formula  space group  functional  v_t (polycrystal) [km s⁻¹]  Θ_D (elastic) [K]
Mn2Ni10Al3Ga  Amm2  MACE-MPA-0 (machine-learned potential)  2.859  418.8
Fe5Pt2Pd2Ni  P4mm  r²SCAN  2.524  355.5
V3Cr2Al2  R-3m  PBEsol  3.691  522.1
Nb2VRu6Zn3  Immm  r²SCAN  2.959  409.3
Sr2Ca2SnPb3Te8  C2/m  PET-OMAD-S (machine-learned potential)  1.869  191.7
MnFe5Ni4  P4mm  PBEsol  3.132  472.6
Ir8Te3S9  P1  PET-OMAD-S+D3(BJ) (machine-learned potential)  2.674  347.4
Th4Cu3AgAs4O4  I-42m  MACE-MPA-0 (machine-learned potential)  2.472  319.6